Computed values

formula & space group & method & remark & energy of mixing from CsRb2InBr4 and CsRb2InCl4 in the P2/m structure [meV/atom] \\
\hline
Br2Cl2CsInRb2 & P2/m & GGA-PBEsol & doubtful: the cell and its end members may not have kept one structure & 14.61 \\